Calculated properties

TiPtSi2 [Pmn21], (010) surface, 16.7 Å film by HSE06 -> average DOS within approximately ±0.2 eV of the Fermi level 0.404 states/eV per atom
ScZrRuIr(110) [F4̄3m], 4.5 Å thick layer by PBEsol -> average DOS within approximately ±0.2 eV of the Fermi level 0.467 states/eV per atom
TaPd₂Cu(110) [P4/mmm], 6.0 Å thick layer by rMS-RPBEl (remark: doubtful) -> average DOS within approximately ±0.2 eV of the Fermi level 0.512 states/eV per atom
SrPdSb [I4₁md] by r2SCAN+SOC -> average DOS within approximately ±0.2 eV of the Fermi level 0.403 states/eV per atom
Pd₃Ge₄(112̄0) [R3̄m], 7.9 Å thick layer by HSE06 -> average DOS within approximately ±0.2 eV of the Fermi level 0.359 states/eV per atom
TiW₂NbO₈(010) [Cmm2], 3.4 Å thick layer by PBEsol -> average DOS within approximately ±0.2 eV of the Fermi level 0.658 states/eV per atom
Y4Ga2O [I4/mmm] by r²SCAN -> average DOS within approximately ±0.2 eV of the Fermi level 0.334 states/eV per atom
Sc₆Ga₂N(111) [Fm3̄m], 20.1 Å thick layer by r2SCAN+rVV10 -> average DOS within approximately ±0.2 eV of the Fermi level 0.939 states/eV per atom
MoSi₃C₄ [Cm] by LDA -> average DOS within approximately ±0.2 eV of the Fermi level 0.320 states/eV per atom
Y₃Ag₈(100) [C2/m], 9.1 Å thick layer by HISS -> average DOS within approximately ±0.2 eV of the Fermi level 0.458 states/eV per atom
MoPd2 [R-3m], (11-20) surface, 11.0 Å film by OFR2 -> average DOS within approximately ±0.2 eV of the Fermi level 0.926 states/eV per atom
Y2PdAs2 [P63mc], (10-10) surface, 7.4 Å film by r2SCAN+D3(BJ) (remark: doubtful) -> average DOS within approximately ±0.2 eV of the Fermi level 0.373 states/eV per atom
MgYRh(010) [Pnma], 8.1 Å thick layer by HSE06 (remark: doubtful) -> average DOS within approximately ±0.2 eV of the Fermi level 0.396 states/eV per atom
V4WIr5 [P4/mmm], (110) surface, 7.7 Å film by r²SCAN -> average DOS within approximately ±0.2 eV of the Fermi level 1.154 states/eV per atom
Pd₇CuAs₂(100) [I4/mmm], 5.9 Å thick layer by r²SCAN -> average DOS within approximately ±0.2 eV of the Fermi level 0.389 states/eV per atom
LaZnSi [I41md], (110) surface, 7.5 Å film by AM05 -> average DOS within approximately ±0.2 eV of the Fermi level 0.614 states/eV per atom